First-principles data

[MACE-MPA-0 (machine-learned potential)] InCuSe (space group R-3m) (remark: without LO-TO splitting): maximum zone-center phonon frequency (no LO-TO splitting) = 299 cm⁻¹
[DFT (PBEsol)] K₂NaZnF₆ (potassium sodium zinc fluoride) (space group I4/m) (remark: without LO-TO splitting): maximum zone-center phonon frequency (no LO-TO splitting) = 463 cm⁻¹
[PET-OMat-S (machine-learned potential)] Sc₆ZnS₂ (scandium zinc sulfide) (space group P-62m) (remark: without LO-TO splitting): maximum zone-center phonon frequency (no LO-TO splitting) = 255 cm⁻¹
[HSE06 hybrid DFT] Mg3Pt2Cd2 (space group R-3m) (remark: without LO-TO splitting): maximum zone-center phonon frequency (no LO-TO splitting) = 308 cm⁻¹
[r2SCAN meta-GGA] Ti₇W₆O₃₀ (titanium tungsten oxide) (space group P3) (remark: without LO-TO splitting): maximum zone-center phonon frequency (no LO-TO splitting) = 985 cm⁻¹
[DFT (PBEsol)] NiAg₃O₆ (nickel silver oxide) (space group Cmmm) (remark: without LO-TO splitting): maximum zone-center phonon frequency (no LO-TO splitting) = 653 cm⁻¹
[SG4] Cu₂SnS₂Te (space group Imm2) (remark: without LO-TO splitting): maximum zone-center phonon frequency (no LO-TO splitting) = 326 cm⁻¹
[MACE-MPA-0 (machine-learned potential)] Ti-Cr-Pt compound Ti₂CrPt (space group Ama2) (remark: not the ground state; without LO-TO splitting): maximum zone-center phonon frequency (no LO-TO splitting) = 306 cm⁻¹
[HSE06 hybrid DFT] Y-Pd-In compound Y₂Pd₆In (space group P-3m1) (remark: without LO-TO splitting): maximum zone-center phonon frequency (no LO-TO splitting) = 260 cm⁻¹
[DFT (PBEsol)] CoIrGeSi₃ (space group R3m) (remark: without LO-TO splitting): maximum zone-center phonon frequency (no LO-TO splitting) = 362 cm⁻¹
[PBEsol+D3] ordered Mg₀.₅Zn₀.₅Se (space group P3m1) (remark: without LO-TO splitting): maximum zone-center phonon frequency (no LO-TO splitting) = 312 cm⁻¹
[SevenNet-l3i5 (machine-learned potential)] Fe-Co-Ga compound Fe₄CoGa₅ (space group P4/mmm) (remark: without LO-TO splitting): maximum zone-center phonon frequency (no LO-TO splitting) = 235 cm⁻¹
[DFT (PBEsol)] Fe-Rh-Au-Ga compound FeRh₄AuGa₂ (space group P4/mmm) (remark: without LO-TO splitting): maximum zone-center phonon frequency (no LO-TO splitting) = 254 cm⁻¹
[DFT (PBEsol)] Ni₄InSn₂Sb (nickel indium tin antimonide) (space group Pmm2) (remark: without LO-TO splitting): maximum zone-center phonon frequency (no LO-TO splitting) = 234 cm⁻¹
[DFT-LDA] Mg-Y-Ir compound MgYIr₄ (space group F-43m) (remark: without LO-TO splitting): maximum zone-center phonon frequency (no LO-TO splitting) = 264 cm⁻¹
[r2SCAN meta-GGA] hcp Ni (space group P6₃/mmc), (10-10) plane strained biaxially by -3% (remark: without LO-TO splitting): maximum zone-center phonon frequency (no LO-TO splitting) = 305 cm⁻¹